Simulation summary

Calculations on the point defect H_i in VMg2N3 in Cmc21 with r2SCAN with HSE06 band edges yield a no. of unpaired e⁻ (charge +1) of 0.00, a no. of unpaired e⁻ (charge 0) of 1 and a no. of unpaired e⁻ (charge -1) of 0.00.

Calculations on a dilute Al solute in C49 ZrSi2 with r²SCAN (remark: it replaces Si; with a chemical potential of -0.01 eV for the replaced atom) yield an enthalpy of dissolution of the solute from its elemental form of -0.09 eV.

With r²SCAN, we obtain for the S_N-Si_B associate in cubic BN a ΔE relative to the closest pair (lowest found, q = +2, d = 2.99 Å) of -1.53 eV.

With r2SCAN with HSE06 band edges, we obtain for interstitial O in LuNbO4 in P2/c a zero-phonon line energy E_ZPL for capture of an electron by the defect with charge -1 of 2.62 eV, a Franck-Condon shift d_FC for capture of an electron by a center of charge -1 of 1.43 eV, a mean energy of the phonons coupled to electron capture by a center of charge -1 of 71 meV, a lower limit on the Huang–Rhys factor for electron capture by a center of charge -1 of 20.1, a classical CC-diagram barrier to nonradiative electron trapping by a defect of charge -1 of 0.25 eV and a PL band maximum ħω_max for radiative capture of a CBM electron in charge state -1 of 1.19 eV.